Computed values

optB88-vdW//r2SCAN+rVV10 predicts that bis(tert-butylimido)bis(dimethylamido)molybdenum adsorbed on a full inhibitor layer of acetic acid (bound by AcOH + OH* → C2H3O2* + H2O; 3.4 per nm²) on amorphous SiO2 with 4.1×10¹⁴ OH/cm² (1.45 nm² cell) (remark: not checked against measurements; one patch of a glass that a learned potential made; the slab has a lower form) has a non-dissociative adsorption energy (negative if bound) of -1.18 eV.
optB88-vdW//r2SCAN+rVV10 predicts that bis(ethylcyclopentadienyl)ruthenium adsorbed on a full inhibitor layer of methoxytrimethylsilane (bound by SiMe3(OMe) → SiC4H11O* + ½ H2; 2.5 per nm²) on clean Ru(0001) (1.57 nm² cell) (remark: not checked against measurements) has a non-dissociative adsorption energy (negative if bound) of -0.86 eV.
r2SCAN+rVV10 predicts that trichloro(cyclopentadienyl)hafnium adsorbed on a full inhibitor layer of acetic acid (bound by AcOH + NH2* → C2H3O2* + NH3; 4.3 per nm²), less one molecule per cell, on a-Si3N4 surface bearing 4.3 NH2 groups and 4.3 NH groups per nm² (1.16 nm² cell) (remark: not checked against measurements; one patch of a glass that a learned potential made; the slab has a lower form) has a non-dissociative adsorption energy (negative if bound) of -1.46 eV.
optB88-vdW//r2SCAN+rVV10 predicts that MoO2Br2 adsorbed on a full inhibitor layer of butanethiol (bound by BuSH → C4H9S* + ½ H2; 5.6 per nm²), less one molecule per cell, on clean (100) surface of TiN (1.78 nm² cell) (remark: not checked against measurements; it binds more strongly between the inhibitors; its electronic state is in doubt; the reference layer relaxed to a lower form) has a non-dissociative adsorption energy (negative if bound) of -0.57 eV.
rev-vdW-DF2//r2SCAN+rVV10 gives HfCl4 adsorbed on a full inhibitor layer of butylamine (bound by BuNH2 → C4H10N* + ½ H2; 6.1 per nm²), less one molecule per cell, on clean W(110) (1.48 nm² cell) (remark: not checked against measurements) a non-dissociative adsorption energy (negative if bound) of -0.37 eV.
optB88-vdW//r2SCAN+rVV10 gives phenol adsorbed on clean Mo(110) (1.12 nm² cell) (remark: not checked against measurements) a non-dissociative adsorption energy (negative if bound) of -2.48 eV.